Within rigid-ion Morse (force field), antifluorite Li2O (+4.5% strain applied along the [001] axis) is found to have a strain energy of 5.848 meV atom⁻¹ and a longitudinal stress in uniaxial tension (+) or compression (−) of 5.290 GPa.
Within DFT (PBEsol), rhombohedral In4S3 (space group R-3m) is found to have an enthalpy of formation of -0.40 eV per atom.
Within DD-RSH-CAM, trigonal ordered Na0.5Li0.5BeSb (space group P-3m1) (+3.6% strain applied along the [11-20] axis) is found to have a theoretical band gap Eg of 1.06 eV.
Within r2SCAN meta-GGA, rhombohedral ordered Ga0.4Al0.2In0.4N (space group R3m) is found to have a theoretical minimum vertical band gap of 0.734 eV.
Within PET-OMat-S (machine-learned potential), monoclinic Al2Ir (space group C2/m) is found to have a modulus of rigidity (Hill average) of 59.48 GPa, an isotropic Young's modulus in the Voigt–Reuss–Hill (VRH) scheme of 151.7 GPa, a Voigt-Reuss-Hill Poisson ratio ν_VRH of 0.275, a longitudinal sound velocity vl (polycrystalline) of 4.580 km/s, an isotropic aggregate VS of 2.550 km/s and a θD from elastic constants of 343.6 K.
Within r2SCAN meta-GGA, RbLiGeF6 (space group P312) (remark: without LO-TO splitting) is found to have a highest optical phonon frequency at Γ of 612 cm-1.
Within PBEsol+SOC, trigonal Mn2RuC6P6 (space group P-31m) (remark: not the ground state) is found to have a mean density of states in a window of roughly ±0.4 eV centred on EF of 0.173 states/eV per atom, a maximum atom-resolved spin moment of 4.013 μB and a largest orbital moment magnitude on any atom of 0.006 μB.
Within HSE06 hybrid DFT, rhombohedral TiTa3Nb2N6 (space group R32) is found to have a mean density of states in a window of roughly ±0.4 eV centred on EF of 0.223 states/eV per atom.
Within MACE-MPA-0 (machine-learned potential), orthorhombic CdAl2Se4 (space group Cccm) is found to have a lowest zone-centre optic mode frequency (negative when imaginary) of -64.20 cm-1.
tetragonal IrIn6 (space group P4/mmm) (biaxially strained by -3% in the (001) plane) was studied in DFT (PBEsol) (remark: doubtful), where its strain energy equals 8.206 meV atom⁻¹.
Na2MgCl4 (space group Cmmm) was studied in r2SCAN meta-GGA, where its crystallographic density Dx equals 2.093 g/cm^3, its mean nearest-neighbor separation equals 2.593 Å, its a equals 8.028 Å, its lattice parameter b equals 11.10 Å, its cell parameter along the c axis equals 3.778 Å and its average of the 6 shortest interatomic distances from the Mg site equals 2.533 Å.
tetragonal NbCrN (space group P4/nmm) was studied in PBEsol+DMFT, where its maximum dynamically screened moment of a d shell in the paramagnetic state equals 0.116 μB, its largest instantaneous d-shell magnetic moment equals 1.917 μB and its QP mass enhancement equals 1.223.
PdNiGe2 (space group Pmc21) was studied in DFT (PBEsol), where its mean atomic volume equals 14.5 Å^3/atom.
Experiment gives ZrO2 (P42/nmc) a band gap of 5.8 eV (tetragonal). tetragonal ZrO2 was studied in PBEsol0, where its theoretical band gap Eg equals 6.40 eV.
Within PBEsol+D3(BJ), orthorhombic Ba2GeSe4 (space group Ama2) is found to have an enthalpy of formation of -1.35 eV per atom.
orthorhombic CdZn5Te6 (space group Pmm2) was studied in r2SCAN meta-GGA, where its mean atomic volume equals 29.6 Å^3/atom.